Computed values

According to HSE06@PBE, rhombohedral BeZnSTe (11-20) in R3m, rhombohedral (7.8 Å film) has a computed band gap of 2.77 eV.

At the LDA level, a Vac_Hf^× center in orthorhombic KLiHfN2 in Pmm2, orthorhombic (30-atom cell, from the pure elements) (remark: doubtful: it includes the strain energy of another functional's geometry) shows a formation enthalpy of 10.85 eV.